Simulation summary

compound	space group	case	theory	remark	result
a-InGaZnO4 (6.9 OH/nm²)	-	band of the antisymmetric deformation of CH3 bonded to Ga (4 modes per cell) at the reacting site before the step O-GaMe2* + H2O → O-GaMe(OH)* + CH4 (earlier: GaMe3 binds at O-H and loses Me as CH4), 1.2 nm² supercell	r²SCAN+rVV10	such values missed their lab check in r2SCAN+rVV10; one small patch, and a learned potential made the glass	ω_harm (intensity-weighted mean) 1446 cm⁻¹; harmonic freq. (deuterated, H → D) 1045 cm⁻¹
a-SiO2 (4.1 OH/nm²)	-	loss peak (mostly the O-H stretch of weakly hydrogen-bonded OH bonded to Hf and Si) in the infrared difference spectrum (after less before, reacting groups only, field normal to the surface, 20 cm-1 line width) of the step (O)2HfCl2* + H2O → (O)2HfCl(OH)* + HCl (earlier: HfCl4 binds at O-H and loses Cl as HCl, then the grafted group loses Cl as HCl to another O-H), 1.5 nm² supercell	r²SCAN+rVV10	such values missed their lab check in r2SCAN+rVV10; one small patch, and a learned potential made the glass; the product may have lower forms	harm. freq. 3655 cm⁻¹
hydroxylated α-Al2O3(0001) with a bridging OH density of 15.3 nm⁻²	-	band of the Mo-F stretch of F bonded to Mo (the higher in wavenumber of 2 such; one mode per cell) at the reacting site before the step O-H* + O-MoF5* → (O)2MoF4* + HF (earlier: MoF6 binds at O-H and loses F as HF), 1.4 nm² supercell	rev-vdW-DF2	such values missed their lab check in r2SCAN+rVV10	harm. freq. 652 cm⁻¹
2×1-reconstructed (100) face of silicon with one hydrogen atom chemisorbed on every dimer atom	-	band of the O-C stretch of CH3 bonded to O (the lower in wavenumber of 2 such; one mode per cell) at the reacting site after the step Si-H* + Hf(OMe)4 → Si-Hf(OMe)3* + MeOH, 1.2 nm² supercell	DFT (PBEsol)	the product may have lower forms	harm. freq. 1178 cm⁻¹
bare Ru(0001) surface	-	band of the symmetric Ru-Al stretch of Al bonded to three Ru (one mode per cell) at the reacting site after the step AlMe2* → AlMe* + Me* (earlier: AlMe3 monomer dissociates at its bond to Me), 1.0 nm² supercell	r²SCAN+rVV10	such values missed their lab check in r2SCAN+rVV10; one Me had left the Al atom beforehand, which the equation doesn't show; the product may have lower forms	harm. freq. 338 cm⁻¹; harmonic freq. (deuterated, H → D) 339 cm⁻¹
AlN(10-10) surface with each top-layer Al capped by one OH and each top-layer N by one H	-	gain peak (mostly the O-H stretch of OH bonded to Al) in the infrared difference spectrum (after less before, reacting groups only, field normal to the surface, 20 cm-1 line width) of the step O-H* + HfCl4 → O-HfCl3* + HCl, 0.9 nm² supercell	r²SCAN+rVV10	the product may have lower forms	harm. freq. 3821 cm⁻¹
wurtzite gallium mononitride	P63mc	Na incorporated on the Ga sublattice (Na_Ga), charge 0, Cs but nearly C3v symmetry, local vibrational mode: the 2nd highest of 4, mainly a stretch of N-Na, in a phonon gap	RPBE at r²SCAN's lattice	its lab check passed, but had no case like this	harm. freq. 475 cm⁻¹
(0001) surface of β-Si3N4 bearing 6.0 NH2 and 6.0 NH per square nanometer	-	band of the antisymmetric N-H stretch of weakly hydrogen-bonded NH2 bonded to Hf and Si (one mode per cell) at the reacting site before the step N-H* + N-HfCl3* → (N)2HfCl2* + HCl (earlier: HfCl4 binds at N-H and loses Cl as HCl), 1.5 nm² supercell	rev-vdW-DF2	such values missed their lab check in r2SCAN+rVV10	harm. freq. 3447 cm⁻¹
unpassivated Ge(100) reconstructed into asymmetric dimers with p(2×2) periodicity	-	band of the Hf-N stretch of N bonded to two C and Hf (one mode per cell) at the reacting site after the step Hf(NEtMe)4 → Hf(NEtMe)3* + NEtMe*, 1.3 nm² supercell	r²SCAN+rVV10	the product may have lower forms	harm. freq. 534 cm⁻¹; harmonic freq. (deuterated, H → D) 476 cm⁻¹
bare hexagonal La2O3(0001)	-	band of the antisymmetric Si-C stretch of CH3 bonded to Si (mixed with the rock of CH3 bonded to Si; 2 modes per cell) at the reacting site after the step SiMe3(NMe2) → SiMe3* + NMe2*, 1.2 nm² cell	DFT (PBEsol)	such values missed their lab check in r2SCAN+rVV10; the product may have lower forms	ω_harm (intensity-weighted mean) 656 cm⁻¹